First-principles data

Nb3B2 in P4/mbm, on the lattice of V3B2 by SOGGA -> DOS within ~0.2 eV of E$_{F}$ 0.228 states/eV per atom
Ga$_{2}$C in P6$_{3}$/mmc by DFT-r2SCAN -> mean atomic volume 13.7 Å^3/atom